DFT results

1. orthorhombic V3Ru5 in Pbam, Fe_V center (8-fold site), 1 out of 12: HSE06 average DOS within approximately ±0.4 eV of the Fermi level 0.350 states/eV per atom, spin polarization ratio near the Fermi energy 4.45 %, net spin magnetic moment per cell 3.978 μB, maximum local spin moment 3.473 μB